When double perovskite Sr₂MgUO₆ is calculated with HSE06 (remark: or more), the HSE06 conduction-band effective mass in the light-mass direction is 50 mₑ and the me* (HSE06, heaviest direction) is 50 mₑ. We ran HSE06 on BiMg₂O₄ (P222₁, No. 17) (carriers: electrons) and found that its HSE06 conduction-band effective mass in the light-mass direction is 0.71 mₑ, its me* (HSE06, heaviest direction) is 1.63 mₑ, its assured conduction-band density of states effective mass at the HSE06 level is 0.97 mₑ, its HSE06 Fermi surface complexity factor for electrons is 1, its assured HSE06 conduction-band complexity factor is 1 and its HSE06 minimum direct CB1–CB2 splitting near the CBM is 0.22 eV.